Calculated properties

unsupported (111) nanosheet comprising 5 cationic layers of orthorhombic Pca21-ZrO2, polar c direction, ε∥ = +1.5% (biaxial), both faces bare | r²SCAN+rVV10 (remark: not checked against measurements) | effective coordination number (ECoN) of cation layer 1 from the positive polar face 5.5 | effective coordination number (ECoN) of cation layer 2 from the positive polar face 6.5 | effective coordination number (ECoN) of cation layer 3 from the positive polar face 6.4 | effective coordination number (ECoN) of cation layer 4 from the positive polar face 6.5 | effective coordination number (ECoN) of cation layer 5 from the positive polar face 5.6